Computed values

compound	space group	system	method	calculated Eg [eV]
RuPtGeSi	No. 4	(100) surface, slab thickness = 9.6 Å	r²SCAN	0.00
Al2O3	-	(100) film, about 12 Å thick, with Sc for the outermost Al	GLLB-SC	8.13
GeSn2N4	No. 122	-	HSE06@PBE	1.72
Ag2AlGaTe4	No. 82	-	PW91	0.59